Formula  System  Functional  Remark  Result
otherwise H-covered Ge(110)  band of the scissor of SiH2 bonded to C and Ge (one mode per cell) at the reacting site after the step SiH3CH3(g) → SiH2CH3* + H* (at two bonded surface atoms (bare Ge and bare Ge)), 1.4 nm² cell  rev-vdW-DF2  not checked against measurements; the product may have lower forms  surface-normal component of the infrared intensity per cell 1.0 km/mol
hydroxylated monoclinic HfO2(-111), with 2.3 terminal OH and 2.3 bridging OH per nm²  band of the O-H stretch of hydrogen-bonded OH bonded to two Hf (3 modes per cell), 1.3 nm² cell  rev-vdW-DF2  not checked against measurements  surface-normal component of the infrared intensity per cell 110 km/mol
NH₂-functionalized (101) face of α-cristobalite SiO₂ (4.9 groups/nm²)  band of the rock of CH3 bonded to C (mixed with the C-C stretch of CH3 bonded to C; the 3rd highest in wavenumber of 4 such; 2 modes per cell) at the reacting site after the step N-H* + Hf(NEtMe)4 → N-Hf(NEtMe)3* + HNEtMe, 1.6 nm² cell  GGA-PBEsol  not checked against measurements; one of several forms of this termination; the product may have lower forms; rough, from few k-points  sum of the two in-plane components of the infrared intensity per cell 120 km/mol
OH-terminated α-Al₂O₃(0001) with 15.3 bridging OH nm⁻²  band of the O-H stretch of hydrogen-bonded OH bonded to two Al (the 2nd highest in wavenumber of 4 such; 3 modes per cell) at the reacting site before the step O-H* + O-MoF5* → (O)2MoF4* + HF (earlier: MoF6 binds at O-H and loses F as HF), 1.4 nm² cell  rev-vdW-DF2  not checked against measurements  surface-normal component of the infrared intensity per cell 80 km/mol
otherwise H-terminated Si(001)-2×1  band of the Ge-Si stretch of SiH3 bonded to Ge (mixed with the motion of the slab's own bonds; one mode per cell) at the reacting site after the step SiH3Cl(g) → SiH3* + Cl* (at the two atoms of one dimer (bare Ge and bare Ge)), 2.4 nm² cell  rev-vdW-DF2  not checked against measurements; the product may have lower forms  surface-normal component of the infrared intensity per cell 0.1 km/mol
bare AlN(10-10)  band of the rock of CH3 bonded to N (the 2nd highest in wavenumber of 4 such; one mode per cell) at the reacting site after the step SiMe3(NMe2) → SiMe3* + NMe2*, 0.9 nm² cell  rev-vdW-DF2  not checked against measurements; the product may have lower forms  surface-normal component of the infrared intensity per cell 0.9 km/mol
β-Si₃N₄(0001) functionalized with NH₂ at 6.0/nm² and NH at 6.0/nm²  band of the symmetric N-H stretch of weakly hydrogen-bonded NH2 bonded to Si (5 modes per cell) at the reacting site before the step N-H* + Hf(NEtMe)4 → N-Hf(NEtMe)3* + HNEtMe, 1.5 nm² cell  GGA-PBEsol  not checked against measurements; rough, from few k-points  sum of the two in-plane components of the infrared intensity per cell 1200 km/mol
bare Ru(0001) surface  band of the twist of NH2 bonded to N and Ru (mixed with the rock of NH2 bonded to N and Ru; one mode per cell) at the reacting site after the step N2H4 → NHNH2* + H* (N2H4 dissociates at a bond to H), 1.0 nm² cell  GGA-PBEsol  not checked against measurements; the product may have lower forms  surface-normal component of the infrared intensity per cell 0.0 km/mol